First-principles data

formula & symmetry & functional & calculated bandgap [eV] \\
\hline
Rb$_2$LiCmI$_6$ & Fm$\bar{3}$m & HSE06 hybrid DFT & 4.02 \\
RhAu$_2$Bi$_8$ & C2/m & r2SCAN+rVV10 & 0.00 \\
Ba$_3$Sr$_6$In & P2$_1$/m & r2SCAN meta-GGA & 0.00 \\
Bi$_2$NiScO$_6$ & Pc & HSE06 hybrid DFT & 1.04 \\